Crystal & Space group & Case & Theory & Remark & top zone-centre optical mode [1/cm] \\
\hline
GeSi$_5$ & P3m1 & at 2 GPa & PET-OMAD-S (machine-learned potential) & without LO-TO splitting & 507 \\
VTa$_2$MoSi$_8$ & P4/mmm & - & PET-OMat-S (machine-learned potential) & without LO-TO splitting & 395 \\
NaKH$_2$S$_2$ & Pccm & - & PET-OMat-S (machine-learned potential) & doubtful: it relaxed to a cell whose proportions differ from the given one's by over 8%; without LO-TO splitting & 2583 \\
K2SnBr3I3 & Fmm2 & - & PBE & without LO-TO splitting & 197 \\